First-principles data

With r2SCAN, we obtain for PbFCl-type SmOCl an electron effective mass of 0.52 m_e. Calculations on Mg2TcN3 [P-1] with r2SCAN yield an electron effective mass of 2.50 m_e. Calculations on coronene (C₂₄H₁₂) with r2SCAN+rVV10 yield an electron effective mass of 4.40 m_e. With r2SCAN, we obtain for Li2CdZnF6 [R3] an electron effective mass of 0.55 m_e. Calculations on sodium cerium yttrium oxide (Na₂CeYO₄) [P2/m] with r2SCAN+U yield an electron effective mass of 0.96 m_e. Calculations on thallium bismuth cadmium chloride (TlBiCdCl₆) [P3̄1c] with r2SCAN+rVV10 yield an electron effective mass of 1.10 m_e. Calculations on C₁₂H₈CoN₄ [C2/c] with r2SCAN+rVV10 yield an electron effective mass of 20.00 m_e. Calculations on zinc titanium fluoride (Zn₂TiF₈) [C2/m] with r2SCAN yield an electron effective mass of 8.70 m_e. With r2SCAN+rVV10, we obtain for Cs₂HfCl₄F₂ [C2/m] an electron effective mass of 2.80 m_e. Calculations on potassium sodium manganese sulfide (KNa₂MnS₄) [I4̄2m] with r2SCAN+rVV10 yield an electron effective mass of 2.60 m_e. With r2SCAN+rVV10, we obtain for SnGe₃Se₄ [Pm] an electron effective mass of 0.45 m_e. With r2SCAN+U, we obtain for Na2CaMoF8 [Pmmm] an electron effective mass of 2.00 m_e.